Computed values

Task: estimate the r2SCAN+rVV10 result for Pd_4 on TiN(111) with the next N plane completely substituted by NH groups (lowest flat-lying form) (remark: a lower flat form between the capping groups may have been missed; an idealized termination).
Answer: shortest Pd-Pd distance in the cluster 2.53 Å, distance to the nearest surface H atom 1.90 Å, total Bader charge of the cluster -0.39 e, net Hirshfeld spin moment of the cluster 1.0 μ_B and cluster adhesion energy referenced to the unrelaxed gas-phase cluster in its supported shape (positive means bound) 2.21 eV

Task: estimate the r2SCAN-D4//ωB97X-D3(BJ) result for the gas-phase protolysis Ni(CH2CHCH2)Cp + N2H4 → Ni(CH2CHCH2)(NH2NH) + CpH (remark: the same calculation in ωB97M-V missed its lab check on transition metals' reaction enthalpies).
Answer: enthalpy change from reactants to products at 298 K 80.1 kJ mol⁻¹

Q: What does detailed balance with unit sticking on optB88-vdW//rev-vdW-DF2 give for adsorbed CH₃CH(CH₃)NCH₂ on Ni–Si-terminated NiSi(010) (lattice constants ordered b < a < c) (remark: the same calculation in rev-vdW-DF2 missed its lab check on binding energies)?
A: The base-10 logarithm of the desorption rate constant in s⁻¹ at 200 °C is -7.8, the base-10 logarithm of the desorption rate constant in s⁻¹ at 300 °C is -3.3 and the base-10 logarithm of the desorption rate constant in s⁻¹ at 400 °C is -0.2.

Q: What does r²SCAN give for Nᵢ in baddeleyite-type hafnia (charge +2, C1 symmetry, atom: the defect's N, with 2 O and 4 Hf as neighbours)?
A: The single-atom spring constant k_max along the stiffest direction with all other atoms clamped is 41.9 eV/Å², the on-site IFC (intermediate axis, other atoms fixed) is 29.2 eV/Å² and the smallest eigenvalue of the on-site force-constant matrix with all other atoms held fixed is 4.59 eV/Å².

Q: What does DD-PBE0 on HSE06 geometries give for the Si_C–Hᵢ center in 4H-silicon carbide (4H polytype, charge 0, spin 1/2, on the hexagonal site of C, about Cs symmetry, nucleus: Si with 1 H at 1.84 Å, 3 C at 1.87 to 1.88 Å and 1 Si at 2.18 Å, 1.84 Å from the atom with the most spin) (remark: this charge is never the stable one; the isotropic part lacks core polarization)?
A: The isotropic part of the ²⁹Si hyperfine tensor is -113 MHz and the A_dip(²⁹Si) (A∥ = A_iso + 2A_dip) is -10.9 MHz.

Q: What does r2SCAN+rVV10 give for single Pt atom on free-standing graphene with a six-atom vacancy (one ring removed) whose 6 edge atoms are substituted by N (where it lands)?
A: The q_Bader(Pt) is 0.53 e and the distance of closest approach between Pt and N atoms is 2.10 Å.

Q: What does transition-state theory on optB88-vdW//r2SCAN+rVV10 give for the reaction O-H* + MoO2Cl2 → O-MoO2Cl* + HCl on model native oxide of Mo: a-MoO₃, 4.1 OH nm⁻² (1.46 nm² cell, gas at 10 Pa) (remark: r2SCAN+rVV10 missed its lab check on sticking probabilities; an upper limit; from a constrained structure, not a true saddle; one patch of a glass that a learned potential made; with estimated vibrations)?
A: The log10 of the net rate per site in s⁻¹ at 150 °C, ignoring competing reactions is -1.4, the log10 of the net rate per site in s⁻¹ at 250 °C, ignoring competing reactions is -1.2, the log10 of the net rate per site in s⁻¹ at 350 °C, ignoring competing reactions is -1.1 and the log10 of the net rate per site in s⁻¹ at 450 °C, ignoring competing reactions is -1.0.

Task: estimate the r2SCAN+rVV10 on rev-vdW-DF2 geometries result for an ordered monolayer of the carboxylic acid C12H24O2 (R-COOH → RCOO* + ½ H2, R = undecyl) on bare W(110) surface (4.04 molecules per nm², 2 per cell) (remark: not checked against measurements).
Answer: reaction energy per molecule relative to the uncoated surface and gas-phase molecules (negative = favorable) -3.07 eV and WF of the uncoated surface 5.02 eV

Task: estimate the LDA result for Pca2₁ ZrO₂ with 6.25% Ge on the cation sites ((111) film at -1% biaxial strain, one quasi-random Zr30Ge2O64 cell, uniform polarization reversal with oxygen crossing the cation planes, through Pbcm) (remark: the same calculation in r2SCAN+rVV10 missed its lab check; real films switch at far lower fields).
Answer: ideal coercive field from the steepest point of the switching energy profile, forward 15.8 MV/cm and E_c,int from the path's maximum slope, backward direction 16.1 MV/cm

Task: estimate the r²SCAN result for a Ga atom (bonded to 4 O; 2.90 Å from the defect) at an O vacancy holding one H (charge -1; as H on metal; the missing O was bonded to 2 In and 1 Ga; nearest metals Ga at 1.8 Å, In at 2.2 Å, In at 2.4 Å, Ga at 3.4 Å and Zn at 3.5 Å) in amorphous 3:1:2 indium-gallium-zinc oxide (remark: such values missed their lab check; a learned potential made the glass; it may ionize in a larger cell; metals trap two of the electrons, and in HSE06 such forms are almost never as stable as charge +1).
Answer: ⁷¹Ga QCC (C_Q) -15.8 MHz and EFG asymmetry parameter η 0.38

Task: estimate the DD-RSH-CAM result for Fᵢ in zinc-blende Ge₀.₅Si₀.₅ (remark: a lower state may be missing; this method missed its lab check).
Answer: highest stable charge state 1 e and lower end of the stable charge-state range -1 e

Task: estimate the binary-encounter-Bethe (BEB) theory on Hartree-Fock orbitals with an ωB97M-V threshold result for gaseous CoCl(tmeda) (name: chloro(tetramethylethylenediamine)cobalt) (remark: not checked against measurements; its ionization threshold is unsure; Hartree-Fock's electronic state may differ from DFT's).
Answer: total electron impact ionisation cross-section at 50 eV 23.4 Å², total electron impact ionisation cross-section at 70 eV 25.2 Å², total electron impact ionisation cross-section at 100 eV 24.9 Å², total electron impact ionisation cross-section at 200 eV 20.4 Å², total electron impact ionisation cross-section at 500 eV 12.3 Å² and total electron impact ionisation cross-section at 1000 eV 7.59 Å²